r²SCAN (VASP) predicts that substitutional Mn on the Ga sublattice at an anti-phase boundary on (110) in GaAs (gallium(III) arsenide) (#216) (laterally displaced from the ideal structure, net charge -1 e (e > 0)) has a magnetic moment of Mn (on the site nearest the fault plane) of 4.15 μB and a magnetic moment of Mn (far from the fault) of 4.21 μB.